DFT results

rhombohedral AlP<sub>3</sub> (space group R-3m, #166), (10-11) slab, 10.2 Å film by HSE12 -> electron affinity χ 3.79 eV